First-principles data

We ran HSEsol on the (100) face of ZrTi2In5 intermetallic in I4/mmm, tetragonal (10.6 Å thin film) and found that its density of states within about 0.2 eV of the Fermi level is 0.569 states/eV per atom.
When SrZnGa2 intermetallic in Cmcm, orthorhombic is calculated with r²SCAN+D3(BJ), the density of states within about 0.2 eV of the Fermi level is 0.315 states/eV per atom.
We ran PBEsol on the (10-10) surface of IrCo5 in P-62m (11.3 Å film) and found that its density of states within about 0.2 eV of the Fermi level is 1.120 states/eV per atom, its spin polarisation near the Fermi level is -36.59 % and its largest spin moment on one atom is 1.956 μB.
We ran v2-sregTM on the (101) face of Zr3Au2In intermetallic in P4/mmm, tetragonal (12.0 Å thin film) and found that its density of states within about 0.2 eV of the Fermi level is 1.052 states/eV per atom.